nickel disilicide in Fm-3m, #225, CaF2-type, under uniaxial tensile stress along [100] / r2SCAN meta-GGA (remark: past the first instability in r2SCAN) / σ_true (tension, ε = 70%): 31.7 GPa
loss of one H atom from adsorbed CH3CH2OH to the Mo(110) surface, leaving CH3CH2O* and H*, at an iodine precoverage of 5.3 atoms per nm², surface cell area 1.12 nm² / harmonic transition-state theory on RPBE//rev-vdW-DF2 (remark: the layer rearranges into a higher form than its reference, and a lower one may exist; the reactant is unbound in this method, so this means little) / log₁₀ of the forward rate constant kf (s⁻¹) at 200 °C: 8.3 / log₁₀ of the forward rate constant kf (s⁻¹) at 300 °C: 9.1 / log₁₀ of the forward rate constant kf (s⁻¹) at 400 °C: 9.7
NH2 on a GaAs(110) slab terminated by one OH per top Ga atom and one H per top As atom, associative (non-dissociative) adsorption at 0.74 nm⁻² / r2SCAN+rVV10 (remark: not checked against measurements; the surface is metastable, as it has a lower form; at best metastable, as a reacted form is lower in r2SCAN+rVV10; a bond of the surface opens) / energy of adsorption, negative when adsorption is favorable: -1.10 eV
baddeleyite-type hafnia, nearest-neighbor Ta_Hf–C_O pair, charge -2, spin 1/2, on the O site with 4 Hf at a mean 2.20 Å, about C1 symmetry, nucleus: Hf with 7 O at 2.05 to 2.27 Å, 3.4 Å from the atom with the most spin / PBEsol on HSE06 geometries / Voronoi atomic spin population ρ: 0.015 electrons
Ru(0001) with one fcc-bound H atom per top-layer Ru atom, Si atom (bonded to 2 F and H, and to 3 Ru of the surface) of intact adsorbed SiF2, at a coverage of 0.99/nm² / PBEsol ΔSCF on r2SCAN+rVV10 geometries (remark: not checked against measurements; a bond of the surface opens) / XPS chemical shift of Si 2p3/2 vs. Si bonded to 2 F in SiF2(g) (adsorbate-free surface work function added): -4.01 eV
elementary step COH* → OH* + C* on the Si-terminated ZrSi2(021) slab (lattice axes c < a < b) / RPBE//rev-vdW-DF2 (remark: not checked against measurements) / reaction energy at infinite separation of the adsorbed species: -1.83 eV
Ti2AlN in P63/mmc, B trapped at a vacancy of N, B next to 6 Ti, including the vacancy's formation, B taken from α-rhombohedral B, removed N referred to the pure element / r2SCAN meta-GGA (remark: not checked against measurements) / heat of solution without zero-point correction: 2.97 eV
HF-induced B–O bond rupture in aqueous solution for the borosilicate glass model B(OH)2-OSi(OH)3, associative pathway, 6 additional explicit waters, etchant concentration 1 mol/L / ωB97M-V/SMD//B3LYP-D4 (remark: this method missed its lab check) / ΔG of the product complex vs. separated reactants (25 °C): 13.7 kJ/mol
bixbyite indium(III) oxide, nearest-neighbor V_In–W_In pair, charge +1, spin 1/2, on the In site with 6 O at a mean 2.18 Å and the In site with 6 O at a mean 2.19 Å, about C1 symmetry, nucleus: In with 6 O at 2.10 to 2.27 Å, 2.22 Å from the atom with the most spin / DD-PBE0 on HSE06 geometries (remark: this charge is never the stable one; the isotropic part lacks core polarization) / isotropic part of the ¹¹⁵In hyperfine interaction: -72.2 MHz / axial component of the ¹¹⁵In hyperfine tensor, (A∥ − a_iso)/2: -2.53 MHz
thermal ALD of Cu on Cu(111) from Cu(P(CH3)3)(acac), then chd, doses: 10 Pa for 2 s then 100 Pa for 10 s, with 5 s purges, acac: acetylacetonate, chd: 1,3-cyclohexadiene / a mean-field microkinetic model on RPBE//rev-vdW-DF2 (worse than guessing on published processes) (remark: this model missed its lab check; the model has no sink for the precursor's carbon, so any that stays limits growth; no growth of Cu; that may be false, as this functional puts deposition too far uphill) / net growth per cycle of copper at a deposition temperature of 100 °C: 0.00 atoms/nm² / net growth per cycle of copper at a deposition temperature of 200 °C: 0.00 atoms/nm² / net growth per cycle of copper at a deposition temperature of 300 °C: 0.00 atoms/nm² / net growth per cycle of copper at a deposition temperature of 400 °C: 0.00 atoms/nm²
AlH2I* → AlH2* + I* on the Al-terminated Ni2Al3(10-11) surface / rev-vdW-DF2 (remark: this method missed its lab check) / reaction barrier measured from the adsorbed reactant: 0.20 eV / ETS − E(gas-phase reactant): -2.32 eV
zinc-blende aluminum antimonide, Ba_Al / r2SCAN+rVV10 / N_unpaired (q = +1): 0.0 / N_unpaired (q = 0): 1 / N_unpaired (q = -1): 0.0 / Ba local moment for q = 0 (PAW sphere): 0.03 Bohr magnetons
the gas-phase ligand exchange TaH(CH3O)4 + SiH4 → TaH2(CH3O)3 + SiH3OCH3 / transition-state theory with Eckart tunneling on ωB97M-V//ωB97X-D3(BJ) (remark: not checked against measurements) / log10 per-collision reaction probability (HPL, 100 °C): -10.1 / log10 per-collision reaction probability (HPL, 200 °C): -9.0 / log10 per-collision reaction probability (HPL, 300 °C): -8.3 / log10 per-collision reaction probability (HPL, 400 °C): -7.7
GaAl3P4 in P-43m, #215, Sb_Al, ordered alloy / DD-RSH-CAM / PL band width W(300 K) for hole capture by the +1 state: 0.31 eV
amorphous In-Ga-Zn oxide (In:Ga:Zn = 1:1:4), H atom (neighbours Zn at 1.58 Å (which has 3 O), Zn at 1.70 Å (4 O); nearest O at 2.24 and 2.53 Å) at an O vacancy with one H 4.2 Å away (charge -1; as H on metal; the missing O was bonded to 4 Zn; the metals nearest to the vacant site are Zn at 1.5 Å, Zn at 1.7 Å, In at 2.1 Å, Zn at 2.7 Å and Zn at 3.3 Å) / LAK on r2SCAN geometries (remark: such values missed their lab check, which had only other elements; a learned potential made the glass; it may ionize in a larger cell; metals trap two of the electrons, and in HSE06 such forms are almost never as stable as charge +1) / electric quadrupole coupling constant C_Q of the ²H nucleus: 0.069 MHz / asymmetry parameter η of the electric field gradient tensor: 0.53
OH added to a Si dangling bond backed by two N and one O, near the interface between Si2N2O and the (001) face of Si, at a depth of 3.4 Å in amorphous Si2N2O from interface 2 / r2SCAN meta-GGA (remark: one site in one model; the site was built around H, so may be tight; a lower structure may be missing; the passivant also bonds to other atoms; not checked against measurements) / passivation reaction energy (negative if exothermic) exchanging atoms with O2 molecules and H2 molecules at a Fermi level at mid-gap of Si: -3.38 eV / energy of the passivation reaction consuming H2O and liberating 1/2 H2, for a Fermi level in the middle of the Si gap (negative values exothermic): -0.90 eV